At the rev-vdW-DF2//r2SCAN+rVV10 level, the ligand transfer O* + MoF6 → O-MoF5* + F*, which hands F to a top Hf atom (originally bonded to 5 O) on clean amorphous HfO₂ surface (A = 1.19 nm² per surface cell) (remark: not checked against measurements; a barrierless path may exist; a higher saddle may lie on the way; one patch of a glass that a learned potential made; the saddle may be that of another motion) shows a barrier height measured from the adsorbed state of -0.02 eV, a transition-state energy relative to the separated reactants of -2.41 eV, an energy barrier for the back reaction of 0.46 eV and an overall barrier (largest rise from any state to a later one) of 0.00 eV.
According to binary-encounter-Bethe (BEB) theory on G0W0 levels//ωB97X-D3(BJ), gaseous HI (name: hydrogen iodide) (remark: this method missed its lab check) has a peak electron-impact total ionization cross section (TICS) of 5.94 Å².
According to PBEsol on HSE06 geometries, Co replacing Ga (CoGa) in zincblende GaAs (F4̄3m, No. 216) (charge -1, spin 3/2, about Td symmetry, nucleus: As with 4 Ga at 2.45 to 2.46 Å, 10.12 Å from the atom with the most spin, mean of 12 alike) (remark: the isotropic part lacks core polarization; in a test radical the isotropic part was over 25% off the all-electron value) has a ⁷⁵As isotropic hyperfine coupling constant a_iso of 3.04 MHz and an axial hyperfine interaction parameter b for ⁷⁵As (where A∥ = a + 2b) of 0.38 MHz.
According to r2SCAN+rVV10, polar orthorhombic ZrO₂ (space group 29) with cation-site Nd at 6.25% and compensating O vacancies on 1.56% of the O sublattice (-2% biaxially strained (001) film, disorder represented by a single Zr₃₀Nd₂O₆₃ SQS, concerted polarization flip, polar and spacer layers exchanging roles) (remark: this method missed its lab check; real films switch at far lower fields) has a homogeneous-switching coercive field from the path's steepest slope, forward of 8.8 MV/cm and an intrinsic switching field from the maximum slope of the energy path, backward of 4.4 MV/cm.
According to HSE, Al on Hf's site near the interface of monoclinic HfO2(001) on amorphous SiO2 (d = 0.6 Å from interface 2 into the monoclinic HfO₂ layer, site with 7 O nearest neighbours) (remark: one site in one model) has a total spin magnetization in charge state +1 of 0.00 μ_B, a distance from the Al atom to its nearest bonded neighbor, O, in the +1 charge state of 1.725 Å and an intrinsic atomic orbital (IAO) partial charge of Al in charge state +1 of 1.32 e.
At the PW6B95-D3(BJ)//ωB97X-D3(BJ) level, the gas-phase protolysis SiF(OCH3)3 + HF → SiF2(OCH3)2 + CH3OH (remark: the same calculation in ωB97M-V missed its lab check on activation energies) shows a Δ‡H at 298 K (singlet PES, referenced to separated reactants) of 44.7 kJ/mol.
At the r2SCAN on r2SCAN+rVV10 geometries level, a surface Ti atom (bonded to 3 O, and to N of the adsorbate; 0.9 Å above the adsorbate-free surface's top heavy atom) beside the adsorbed product of the step Hf(NMe2)3* → Hf(NMe2)2* + NMe2* (earlier: Hf(NMe2)4 dissociates at its bond to NMe2) on bare anatase-phase TiO₂ (101) substrate (surface coverage 0.86 nm⁻²) (remark: the product may have lower forms; less sure, as electrons probably drifted into a level that the hole pulls down) shows a Bader charge of Ti with the core hole (hole charge included) of 1.91 e.
At the HSE06 ΔSCF on r2SCAN+rVV10 geometries level, a C atom (in C6H18N3Zr; bonded to 3 H and N; C-N 1.45 Å; one of 5 alike) of the adsorbed product of the step Zr(NMe2)4 → Zr(NMe2)3* + NMe2* on clean (100) surface of germanium with p(2×2) ordering of buckled dimers (surface coverage 0.78 nm⁻²) (remark: its lab check passed, but had no case like this; the product may have lower forms) shows a binding energy E_b of the carbon 1s level with respect to the vacuum level of the surface without adsorbates (calibrated to one measured line) of 291.11 eV.